Computed values

At the transition-state theory with Eckart tunneling on r²SCAN-D4//ωB97X-D3(BJ) level, the gas-phase conversion of Rh(CH2CHCH2)(CO)2 to Rh(SiH3)(CO)2 via silylation by Si2H6 with release of SiH3CH2CHCH2 (remark: not checked against measurements) shows a log10 k at 100 °C (high-pressure limit, k in cm³ molecule⁻¹ s⁻¹) of -19.2, a log10 k at 200 °C (high-pressure limit, k in cm³ molecule⁻¹ s⁻¹) of -18.3, a log10 k at 300 °C (high-pressure limit, k in cm³ molecule⁻¹ s⁻¹) of -17.7 and a log10 k at 400 °C (high-pressure limit, k in cm³ molecule⁻¹ s⁻¹) of -17.3.